Formula; Symmetry; Method; Average volume per atom [Å³ per atom]
HfTaMo₄; #65; r2SCAN; 16.7
CsH₂As; #5; r2SCAN+D4; 23.5
Hg4SSe2Te; Pmm2; PET-OMAD-S (machine-learned potential); 29.3
IrPt; #141; r2SCAN; 14.7